r2SCAN+rVV10 run on gaseous tris(tert-butoxy)(hydroxy)silane (Si(OH)(OtBu)3), O atom (bonded to C and Si; one of 3 alike), isolated-molecule calculation finished: bond length O-C = 1.44 Å, bond length O-Si = 1.62 Å
HSE06 on r2SCAN+rVV10 geometries run on unsupported 6-cation-layer Hf0.5Zr0.5O2 (001) slab cleaved from the monoclinic P21/c phase, 2 NH3 adsorbed on each side of the slab per 27 Å² cell, alternating Hf and Zr cation planes (remark: not checked against measurements; sensitive to the arrangement of H; the k-mesh can miss a band edge) finished: electron affinity (from the bulk band edge, face with the higher vacuum level) = -0.07 eV, electron affinity (from the bulk band edge, face with the lower vacuum level) = -0.25 eV
r2SCAN+rVV10 run on Ru(0001)-(2×2) with 0.25 ML of O in hcp sites, surface Ru atom (bonded to O and 9 Ru, and to 2 C of the adsorbate; 0.9 Å below the adsorbate-free surface's top heavy atom) beside intact adsorbed CoCp(CO)2, 0.99 nm⁻² coverage finished: bond length Ru-O = 2.05 Å, shortest bond length Ru-Ru = 2.69 Å, longest bond length Ru-Ru = 2.81 Å, shortest bond length Ru-C (to the adsorbate) = 2.11 Å, longest bond length Ru-C (to the adsorbate) = 2.12 Å
ωB97M-V//ωB97X-D3(BJ) run on the product complex of the gas-phase protolysis Rh(C2H4)2Cp + CH3OH → Rh(C2H4)2(CH3O) + CpH, singlet (remark: not checked against measurements) finished: enthalpy at 298 K relative to the separated reactants = 97.6 kJ/mol
r2SCAN-D4//ωB97X-D3(BJ) run on gas-phase dissociative electron attachment e⁻ + GeH2MeCl → GeHMeCl + H⁻ (remark: not checked against measurements) finished: thermochemical threshold energy at 0 K = 2.71 eV
PBEsol ΔSCF on r2SCAN+rVV10 geometries run on bare Si(100), with buckled dimers (p(2×2)), C atom (bonded to 3 H and C; one of 2 alike) of intact adsorbed acetone, coverage 0.85 per nm² (remark: not checked against measurements) finished: core-level C 1s binding-energy shift (relative to C bonded to 3 H and C in gaseous acetone) = -1.70 eV
HSE06 on r2SCAN geometries run on amorphous In-Ga oxide (In:Ga = 3:1), In atom (bonded to 6 O; 3.90 Å from the defect) at interstitial H (charge +1; as a hydroxyl; nearest metals In at 2.6 Å, In at 2.7 Å, In at 2.8 Å, In at 2.9 Å and In at 3.0 Å) (remark: such values missed their lab check, which had only other elements; a learned potential made the glass; includes a lasting rearrangement of the glass) finished: quadrupole coupling C_Q of ¹¹⁵In = -249 MHz
PBEsol ΔSCF on r2SCAN+rVV10 geometries run on hydroxyl-terminated α-Al2O3(0001) at a bridging OH coverage of 15.3 nm⁻², C atom (in CH3O3S; bonded to 3 H and S) of the adsorbed product of the step OH* + MeSO3H → O3SMe* + H2O, 0.73 nm⁻² coverage (remark: not checked against measurements; the product may have lower forms) finished: core-level C 1s binding-energy shift (relative to C bonded to 3 H and S in gaseous MeSO3H) = -2.34 eV
r²SCAN run on amorphous In-Ga-Zn oxide (In:Ga:Zn = 3:1:2), O atom (bonded to 2 In and 2 Zn; 2.97 Å from the defect) at interstitial H (charge -1; as a hydroxyl; nearest metals Zn at 2.3 Å, Zn at 2.5 Å, In at 2.6 Å, In at 2.6 Å and In at 2.9 Å) (remark: such values missed their lab check; a learned potential made the glass; it may ionize in a larger cell; metals trap two of the electrons, and in HSE06 such forms are almost never as stable as charge +1; the sign means little, as η is near 1) finished: quadrupole coupling C_Q of ¹⁷O = -2.45 MHz, field-gradient asymmetry η = 0.97
GGA-PBEsol run on wurtzite GaN with Ca on 8.33% of the cation sites and Si on 8.33% of the cation sites, (0001) film at -2% biaxial strain, one quasi-random Ga40Ca4Si4N48 cell (remark: not checked against measurements) finished: electromechanical coupling kt² = 0.6 %
transition-state theory on r2SCAN+rVV10 run on amorphous SiO2 with 4.1 OH per nm², reaction O-H* + Ru(dmbd)(CO)3 → O-Ru(CO)3(dmbd·H)* (Ru(dmbd)(CO)3 = tricarbonyl(2,3-dimethylbutadiene)ruthenium) at a full inhibitor layer of butylphosphonic acid (bound by BuPO3H2 + OH* → PC4H10O3* + H2O; 3.4 per nm²), less one molecule per cell,, 1.45 nm² cell, gas at 10 Pa (remark: not checked against measurements; an unconfirmed saddle; one patch of a glass that a learned potential made; the product can fall back, so it assumes a further step that takes 1 s; the slab has a lower form; with estimated vibrations) finished: log10 of the net rate per site in s⁻¹, ignoring competing reactions (150 °C) = -16.8, log10 of the net rate per site in s⁻¹, ignoring competing reactions (250 °C) = -16.2, log10 of the net rate per site in s⁻¹, ignoring competing reactions (350 °C) = -15.8
scalar-relativistic PBE0 run on isolated Nb⁰–Xe⁰ atom pair, lowest-energy electronic solution found, head-on encounter, energy as ECM (remark: not checked against measurements) finished: distance of closest approach (at 1 eV) = 2.386 Å, distance of closest approach (at 3 eV) = 2.168 Å, distance of closest approach (at 10 eV) = 1.883 Å, distance of closest approach (at 30 eV) = 1.595 Å, distance of closest approach (at 100 eV) = 1.270 Å, distance of closest approach (at 300 eV) = 0.978 Å
B2GP-PLYP-D3(BJ)//ωB97X-D3(BJ) run on vapor-phase elimination of atomic Cl from SiCl(NH2) to give Si(NH2) (remark: not checked against measurements) finished: bond dissociation energy at 0 K = 4.45 eV
HSE06 on r2SCAN geometries run on amorphous In-Ga-Zn-O (In:Ga:Zn = 5:1:3), O atom (bonded to 3 In and 1 Ga; 3.37 Å from the defect) at interstitial H (charge -1; as a hydroxyl; nearest metals Zn at 2.6 Å, In at 2.8 Å, In at 2.9 Å, In at 3.1 Å and In at 3.1 Å) (remark: such values missed their lab check; a learned potential made the glass; metals trap two of the electrons, and in HSE06 such forms are almost never as stable as charge +1; includes a lasting rearrangement of the glass; the sign means little, as η is near 1) finished: quadrupole coupling C_Q of ¹⁷O = 3.22 MHz
r2SCAN+rVV10 run on B- and P-doped silica glass with B:P:Si = 3:2:14 (simulated as Si28B6P4O75), reaction B-O + NH3 → B-NH2 + H-O of one molecule with one B-O bond, one 1.36 Å bond screened for low product energy, nearest neighbours 3 O for the attacked B and 1 B plus 1 Si for the leaving O, whose bond angle is 149° (remark: barely checked against measurements; the glass is a bond-switching model; probably about 0.2 eV too low, to judge by coupled cluster on molecules) finished: transition-state energy (relative to the free gas and the empty glass) = 0.59 eV, activation barrier (from the molecule's lowest state beside the bond) = 1.55 eV
r2SCAN+rVV10 run on anatase TiO2(101) after O-to-Cl exchange of 0.9 O atoms/nm² (2 Cl per O removed), starting from the clean surface, surface area of 1.16 nm² per cell finished: highest occupied level of the slab (relative to vacuum) = -7.95 eV, lowest unoccupied level of the slab (relative to vacuum) = -5.45 eV
one-shot HSE06 on r2SCAN+rVV10 orbitals and geometries run on a free-standing (011) film of 5 cation layers cut from polar orthorhombic (Pca21) HfO2, polar axis c, bare (remark: not checked against measurements; the k-mesh can miss a band edge) finished: ionisation energy (polarization's positive face) = 5.42 eV, ionisation energy (polarization's negative face) = 6.97 eV, electron affinity (polarization's positive face) = 1.46 eV, electron affinity (polarization's negative face) = 3.01 eV, theoretical band gap (counting any surface states) = 3.95 eV
ωB97M(2)//PBE0-D3(BJ) run on the gas-phase reaction Ge(NEtMe)4 → Ge(NHMe)(NEtMe)3 + C2H4 (remark: not checked against measurements) finished: activation enthalpy at 298 K (one step) = 275.1 kJ/mol
GGA-PBEsol run on fluorite-type nickel disilicide, Si-on-Ni antisite defect (Si(Ni)) (remark: not checked against measurements) finished: isotropic principal value of the elastic dipole (positive if it expands the crystal) = 9.0 eV
r2SCAN+rVV10 run on reconstructed hydroxylated (0001) surface of hexagonal La2O3 with 10.0 of its OH groups per nm² replaced by fluorine, surface area of 1.20 nm² per cell (remark: a rebuilt layer, which a real surface needn't reach) finished: highest occupied level of the slab's upper half (relative to vacuum) = -6.08 eV, lowest unoccupied level of the slab's upper half (relative to vacuum) = -1.85 eV
transition-state theory on optB88-vdW//r2SCAN+rVV10 run on bare Cu(111) surface, HfCl4 adsorbed on a full inhibitor layer of pyridine (bound by pyridine → C5H4N* + ½ H2; 4.7 per nm²), less one molecule per cell,, in-plane cell area 1.48 nm², pressure of the gas 10 Pa (remark: not checked against measurements; it binds more strongly between the inhibitors; rates may be too high at low temperature; with estimated vibrations) finished: log10 of the equilibrium fractional coverage by the intact molecule, ignoring reactions (250 °C) = -4.9
ωB97X-D3(BJ) run on oxygen-transfer redox reaction MoO2Cl2(g) + CO(g) → MoOCl2(g) + CO2(g) finished: activation entropy at 298 K and 1 bar (from separated reactants, singlet path) = -149.2 J/(mol K), zero-point contribution to the activation enthalpy (from separated reactants, singlet path) = 5.5 kJ/mol
LAK on r2SCAN geometries run on amorphous In-Ga-Zn oxide (In:Ga:Zn = 2:1:3), Ga atom (bonded to 4 O; to 5 O without the defect; 2.29 Å from the defect) at an O vacancy holding one H (charge +1; as H on metal; the missing O was bonded to 2 In, 1 Ga and 1 Zn; nearest metals In at 2.1 Å, In at 2.3 Å, Ga at 2.3 Å, Zn at 3.0 Å and Zn at 3.4 Å) (remark: such values missed their lab check; a learned potential made the glass) finished: quadrupole coupling C_Q of ⁷¹Ga = 24.7 MHz
RPBE//rev-vdW-DF2 run on surface reaction Si2H6(ads) + F(ads) → SiH3SiH2(ads) + HF(ads) on Mo(111) (remark: not checked against measurements) finished: reaction energy (each species adsorbed separately) = -0.07 eV
r2SCAN+rVV10 run on a free-standing (101) film of 6 cation layers cut from tetragonal (P42/nmc) HfO2, indexed on a 3.6 × 3.6 × 5.2 Å cell, bare, doped with 1 Ca for Hf and 1 O vacancy per 45 Å² cell, dopants in the second cation layer (remark: not checked against measurements; the doped film is only metastable) finished: mean effective coordination number of Ca = 7.7, mean bond length of Ca = 2.379 Å, mean Bader charge of Ca = 1.60 e, shortest distance from Ca to O vacancy = 4.03 Å, mean change in the bond vectors far from the dopants = 0.03 Å
ωB97X-D3(BJ) run on gaseous SnBrI⁺, doublet, cation of: bromoiodotin finished: zero-point energy = 0.034 eV
HSE06 on r2SCAN geometries run on amorphous In-Ga-Zn-O (In:Ga:Zn = 1:1:2), Ga atom (neighbours O at 1.78, 1.80 and 1.81 Å; nearest metal In at 2.99 Å; 1.8 Å from the defect) at an O vacancy (charge +1; the missing O was bonded to 1 In and 2 Ga; nearest metals Ga at 1.8 Å, Ga at 1.8 Å, In at 2.3 Å, Zn at 3.1 Å and Ga at 3.4 Å) (remark: not checked against measurements; a learned potential made the glass; this method's Ga and In couplings were 30 to 70% too small in two measured radicals; the isotropic part lacks core polarization; this form is never the stable one in HSE06) finished: isotropic ⁶⁹Ga hyperfine coupling = 430 MHz, principal ⁶⁹Ga hyperfine value (smallest in size) = 386 MHz, principal ⁶⁹Ga hyperfine value (middle in size) = 389 MHz, principal ⁶⁹Ga hyperfine value (largest in size) = 514 MHz
optB88-vdW//rev-vdW-DF2 run on reaction 13/3 Al(C2H5)3(g) + TiBr4(g) → Al3Ti(s) + 4/3 AlBr3(g) + 13 C2H4(g) + 13/2 H2(g) (remark: this method missed its lab check, putting depositions too far uphill) finished: electronic reaction energy = 11.11 eV, reaction free energy with each gas at 1 bar (200 °C) = -0.11 eV, reaction free energy with each gas at 1 bar (300 °C) = -2.07 eV, reaction free energy with each gas at 1 bar (400 °C) = -4.00 eV
CCSD(T)//PBE0-D3(BJ) run on the gas-phase reaction ReO3(NH2) → ReO3 + NH2 (remark: not checked against measurements) finished: bond dissociation enthalpy at 298 K = 378.3 kJ/mol
r²SCAN run on reduced-density amorphous InGaZnO4 (ρ = 5.24 g cm⁻³), O atom (bonded to 2 In and 1 Ga; 3.13 Å from the defect) at an O vacancy holding one H (charge -1; as H on metal; the missing O was bonded to 2 In and 2 Zn; nearest metals Zn at 2.1 Å, In at 2.2 Å, In at 2.3 Å, Zn at 2.3 Å and Ga at 3.4 Å) (remark: not checked against measurements; a learned potential made the glass; it may ionize in a larger cell; metals trap two of the electrons, and in HSE06 such forms are almost never as stable as charge +1; without the cell's charged background, about 0.2 eV higher per unit of positive charge; with the core hole its sign may differ) finished: initial-state O 1s binding-energy shift (relative to its element's mean in the defect-free film) = -0.04 eV, initial-state O 1s binding-energy shift (relative to the same atom without the defect) = -0.07 eV
r2SCAN (VASP) run on aluminum (space group #225), Pb replacing Al at the coherent twin interface with (111) twin plane finished: relaxation volume (far from the fault) = 16.6 Å³
r2SCAN+rVV10 run on wurtzite ZnO:Mg with 25% cation substitution and Mg columns running along the c axis, no applied stress or strain, modeled with a Zn36Mg12O48 cell (remark: not checked against measurements) finished: electromechanical coupling kt² = 11.2 %